DFT results

Be2TiO4 [Cmmm], temperature: 300, grain: 20 by Boltzmann equation in PET-MAD, on a structure that the potential relaxed and DFT didn't => average lattice thermal conductivity at room temperature for a grain size of 20 nm (BTE, machine-learning potential) 8.90 W m⁻¹ K⁻¹
Mg4ZnBeN4 [P4/mmm, No. 123], temperature: 300, grain: 20 by Boltzmann equation in PET-MAD, on a structure that the potential relaxed and DFT didn't => average lattice thermal conductivity at room temperature for a grain size of 20 nm (BTE, machine-learning potential) 9.00 W m⁻¹ K⁻¹
GaN [F-43m], temperature: 300, grain: 20 by Boltzmann equation in PET-MAD, on a structure that the potential relaxed and DFT didn't => average lattice thermal conductivity at room temperature for a grain size of 20 nm (BTE, machine-learning potential) 22.72 W m⁻¹ K⁻¹
CdGeN2 [I-42d, No. 122], temperature: 300, grain: 20 by Boltzmann equation in PET-MAD, on a structure that the potential relaxed and DFT didn't => average lattice thermal conductivity at room temperature for a grain size of 20 nm (BTE, machine-learning potential) 4.24 W m⁻¹ K⁻¹